First-principles data

triclinic Al10CuMo (P-1, triclinic), neutral Al vacancy defect (VAl) (next to 9 Al and 3 Cu), 36-atom supercell by HISS → density of states within about 0.4 eV of the Fermi level 0.377 states/eV per atom
skutterudite Pt4BaGe12, Ag-for-Pt substitution (AgPt), substitution level 1/8 by HISS → density of states within about 0.4 eV of the Fermi level 0.374 states/eV per atom
hexagonal Co6MnP4 (P-6m2, hexagonal) by r2SCAN → density of states within about 0.4 eV of the Fermi level 0.488 states/eV per atom, spin polarisation near the Fermi level -27.69 %, largest spin moment on one atom 3.970 μB
tetragonal Cu2V3 (I4/mmm, tetragonal) by r2SCAN → density of states within about 0.4 eV of the Fermi level 0.727 states/eV per atom